Calculated properties

(101) surface of α-cristobalite SiO2 with 4.9 Q³ silanols per nm², reaction Si-O-H* + SiH3(NiPr2) → Si-O-SiH3* + HNiPr2 (next cycle's ligand exchange; following O-H* + SiCl4 → O-SiCl3* + HCl and then O-SiCl3* + H2O → O-SiCl2(OH)* + HCl and then O-SiCl2(OH)* + H2O → O-SiCl(OH)2* + HCl and then O-SiCl(OH)2* + H2O → O-Si(OH)3* + HCl; the grafted Si is bonded to one O of the surface), 1.63 nm² supercell by HSE06-D3(BJ)//r2SCAN+rVV10 (remark: not checked against measurements) => energy change on reactant adsorption (adsorbed minus separated) -0.89 eV, ΔE from infinitely separated reactants to infinitely separated products -0.63 eV, ΔE from infinitely separated reactants to infinitely separated products for the best of the sites tested -0.80 eV
pristine CoSi2(111) terminated by a complete Si–Co–Si triple layer, surface Co atom (bonded to 7 Si, and to P of the adsorbate; 2.0 Å below the adsorbate-free surface's top heavy atom) beside reacted PCl3 (split into P (on Co and Si), 2 × Cl (on Si) and Cl (on Co and Si)), surface coverage 0.91 nm⁻² by r2SCAN on r2SCAN+rVV10 geometries (remark: other products may be lower) => ground-state Bader charge of Co -0.12 e, Bader charge of Co with the core hole (hole charge included) -0.02 e
dissociation of adsorbed Si3H8 into adsorbed SiH3SiH2 and SiH3 on the Si-terminated (111) surface of C54 TiSi2 carrying 3.7 N(CH3)2 per nm², surface cell area 1.36 nm² by harmonic transition-state theory on optB88-vdW//rev-vdW-DF2 (remark: the same calculation in rev-vdW-DF2 missed its lab check on clean surfaces' barriers; the layer rearranges into a higher form than its reference, and a lower one may exist; a lower path, on which other bonds change too, may exist) => log10 k_b (s⁻¹ per site, unit coverages) at 300 °C 1.1
otherwise bare Ge(001)-(2×1), reaction Ga(CH3)2* → GaCH3* + CH3* (decomposition of an adsorbed fragment; the group's CH3 moves to a surface Ge atom that is three or more bonds from its site, and its Ga atom bonds to a surface Ge atom that is two bonds from its site) at the two atoms of one dimer (Ge-Ga(CH3)2 and Ge-CH3), 2.56 nm² surface cell by RPBE//r2SCAN+rVV10 (remark: not checked against measurements) => energy change of the reaction -0.15 eV, ΔE_r to the product at the lowest-energy site found -0.54 eV